Simulation summary

DFT (LDA) run on β-MnO2 (space group P42/mnm), -1.5% biaxial strain in the (001) plane finished: net spin moment = 0.00 Bohr magnetons per atom
DFT (PBEsol) run on orthorhombic HfSnO4 (space group P21212) (remark: doubtful) finished: hole effective mass (harmonic mean over directions) = 2.342 m0